## BiGeSbSe4, arsenic atom occupying a selenium lattice site (next to 3 Bi and 3 Sb) in a sheet, 1/16 substitution
GGA-PBE results
remark: doubtful
electron work function: 5.4 eV

## L10 NiZn(110) surface, t_film = 5.8 Å
GGA-PBE results
N(E) within ~0.2 eV of E_F: 0.488 states/eV per atom

## rock-salt BaSe [Fm-3m]
HSE06+D3(BJ) results
theoretical smallest direct gap: 2.973 eV
lab value: smallest direct gap 3.66 eV (NaCl structure, 2 K, at X)

## Mo2S4Se2W, ultrathin sheet
GGA-PBEsol results
valence band maximum below the vacuum level: 5.7 eV

## NbSi6Ta2(001) surface [C222], t_film = 6.6 Å
PET-OMat-S (machine-learned potential) results
γ_surf: 2.0 J m⁻²

## TlVO3 [Pbcm]
HSEsol results
theoretical smallest direct gap: 3.999 eV

## chromium(III) oxychloride [Pmmn], ultrathin sheet, 2 ML
HSE results
valence band maximum below the vacuum level: 7.5 eV

## ordered Sn0.5Ge0.5Se [Pmc2_1]
rev-vdW-DF2 results
theoretical VBM–CBM gap: 0.6 eV

## NiPtW(010) surface [Imm2], t_film = 7.5 Å
GGA-PBEsol results
nearest-neighbor distance averaged over all atoms: 2.569 Å
slab thickness between the outermost nuclei: 5.626 Å
shortest interatomic distance d_min: 2.553 Å

## FeCoNi [Imm2], (010) surface, 3.5 Å film
GGA-PBEsol results
electron work function: 4.8 eV

## CuMgP(100) surface [Pnma], t_film = 9.7 Å
GGA-PBEsol results
nearest-neighbor distance averaged over all atoms: 2.413 Å
slab thickness between the outermost nuclei: 8.887 Å
shortest interatomic distance d_min: 2.282 Å

## ordered In0.25Ga0.5Al0.25Sb [P3m1]
GGA-PBEsol results
enthalpy of formation: -0.1 eV atom⁻¹

## InGaScAlO6 [Cm]
GGA-PBE results
calculated density: 4.832 g/cm3
nearest-neighbor distance averaged over all atoms: 1.923 Å
a: 12.84 Å
unit-cell parameter b: 3.213 Å
c: 6.064 Å
conventional unit cell angle β: 104.4 deg

## rutile (titanium dioxide), germanium atom occupying a titanium lattice site, 1/8 substitution
GGA-PBE results
ΔE_sub: 4.5 eV

## HfO2 [P42/nmc], (100) surface, 5.3 Å film
HSE06@PBE results
valence band maximum below the vacuum level: 5.8 eV

## ReTi(010) surface [Cmmm], t_film = 18.2 Å
PET-OMAD-S (machine-learned potential) results
γ_surf: 2.6 J m⁻²